Crystal & Space group & Case & Functional & Remark & Highest optical phonon frequency at Γ [cm^-1] \\
\hline
LaZrSbO6 & P312 & - & PBEsol & without LO-TO splitting & 635 \\
ilmenite-type ZnGeO₃ & - & - & r²SCAN & without LO-TO splitting & 708 \\
α-CdSO₄ & - & at 2 GPa & PBEsol & without LO-TO splitting & 1126 \\
LaFeGe₃ & I4mm & -2.25% biaxial strain in the (001) plane, other dimensions held & r²SCAN & without LO-TO splitting & 319 \\
BaNi2Si2 & C2/m & - & MACE-MPA-0 (machine-learned potential) & without LO-TO splitting & 394 \\
Au₄Zn₂Al & I4/mmm & - & PBEsol & without LO-TO splitting & 253 \\
ZrTi₃N₂ & Imma & - & r²SCAN & without LO-TO splitting & 626 \\
SnZrSiGeO₇ & P1 & - & MACE-MPA-0 (machine-learned potential) & without LO-TO splitting & 894 \\
BaTl₂Te₄ & P4/nbm & - & PET-OMAD-S (machine-learned potential) & without LO-TO splitting & 150 \\
Hf2SnS2Se4 & P3m1 & - & optB88-vdW & without LO-TO splitting & 314 \\
Zr₈AgAuIn₂ & C2/m & - & PET-MAD-S 1.6 (machine-learned potential) & without LO-TO splitting & 202 \\
Pt₂CuAl₃ & P-3m1 & - & MACE-MPA-0 (machine-learned potential) & without LO-TO splitting & 279 \\
Rb₂MnI₅Br & I4mm & - & PBEsol & without LO-TO splitting & 242 \\
Pd₂Ni₂GeSi & P4mm & - & PET-OMat-S (machine-learned potential) & without LO-TO splitting & 401 \\
TiPtSi & F-43m & - & r²SCAN & without LO-TO splitting & 294 \\
cubic perovskite BaSiO₃ & Pm-3m & - & PBEsol & without LO-TO splitting & 508 \\